First-principles data

otherwise H-covered diamond(111), reaction BH2* → BH* + H* (decomposition of an adsorbed fragment; the group's H moves to a surface C atom that is two bonds from its site) at two neighbouring top atoms (C-BH2 and bare C), 0.88 nm² cell | rev-vdW-DF2//r2SCAN+rVV10 (remark: r2SCAN+rVV10 missed its lab check on barriers) | activation barrier: 0.83 eV | reverse barrier: 0.72 eV
otherwise hydrogen-terminated Si(110) surface, reaction Si3H8(g) → Si2H5* + SiH3* (dissociative adsorption) at two top atoms that face each other across a trough (bare Si and bare Si), periodic surface cell, 1.25 nm² | r2SCAN+rVV10 (remark: this method missed its lab check on barriers) | activation barrier (from the adsorbed state): 0.43 eV | transition-state energy (relative to the separated reactants): 0.08 eV | reverse barrier: 2.59 eV | overall barrier (largest rise from any state to a later one): 0.43 eV
α-cristobalite SiO$_{2}$(101) with a single-silanol density of 4.9 nm⁻², reaction O-H* + O-Ta(NMe2)4* → (O)2Ta(NMe2)3* + HNMe2 (later ligand exchange; following O-H* + Ta(NMe2)5 → O-Ta(NMe2)4* + HNMe2; the grafted Ta is bonded to one O of the surface), slab area 1.63 nm² per cell | rev-vdW-DF2//r2SCAN+rVV10 (remark: r2SCAN+rVV10 missed its lab check on barriers) | activation barrier (from an intermediate): 0.31 eV | reverse barrier (from the adsorbed products): 0.99 eV | overall barrier (largest rise from any state to a later one, desorption included): 0.49 eV
otherwise Cl-covered Ge(001)-2×1, reaction SiH3Cl(g) → SiH2Cl* + H* (dissociative adsorption) at the two atoms of one dimer (bare Ge and bare Ge), 2.56 nm² cell | HSE06-D3(BJ)//r2SCAN+rVV10 (remark: r2SCAN+rVV10 missed its lab check on barriers) | activation barrier (from the adsorbed state): 0.60 eV | transition-state energy (relative to the separated reactants): -0.10 eV | reverse barrier: 1.78 eV